First-principles data

DFT (PBEsol) run on Pd5Pt2Fe2(001) surface (C2/m), 7.8 Å film finished: E_surf = 2.2 J m-2
r2SCAN+rVV10 run on CdRb2F4(001) surface (I4/mmm), 20.7 Å film finished: E_surf = 0.3 J m-2
MACE-MPA-0 (machine-learned potential) run on Ir5Ru(100) surface (Cmmm), 5.7 Å film finished: E_surf = 3.0 J m-2
r2SCAN meta-GGA run on L12 Mn3Sb(111) surface (Pm-3m), 8.7 Å film finished: E_surf = 1.3 J m-2
r2SCAN meta-GGA run on Ga3As2Sb(110) surface (Cmc21), 8.1 Å film finished: E_surf = 0.5 J m-2
PET-OMat-S (machine-learned potential) run on SnCdPbTe3(100) surface (Imm2), 4.4 Å film finished: E_surf = 0.1 J m-2
r2SCAN meta-GGA run on SnPbMgS3(11-20) surface (P3m1), 5.9 Å film (remark: doubtful: it includes the strain energy of another functional's geometry) finished: E_surf = 0.5 J m-2
r2SCAN meta-GGA run on Hf3Ca2O8(110) surface (C2/m), 10.9 Å film finished: E_surf = 1.3 J m-2
WC run on Sr3P2(10-10) surface (P-3m1), 4.4 Å film (remark: doubtful: it includes the strain energy of another functional's geometry) finished: E_surf = 1.1 J m-2
DFT (PBEsol) run on SnMnTl2Cl6(11-20) surface (R-3), 3.7 Å film (remark: not the ground state) finished: E_surf = 0.2 J m-2
DFT-LDA run on PtTa(110) surface (P4/nmm), 7.1 Å film (remark: doubtful: it includes the strain energy of another functional's geometry) finished: E_surf = 2.5 J m-2
r2SCAN+rVV10 run on Zn5Sc4Ca(101) surface (P4/mmm), 9.9 Å film (remark: doubtful: it includes the strain energy of another functional's geometry) finished: E_surf = 1.6 J m-2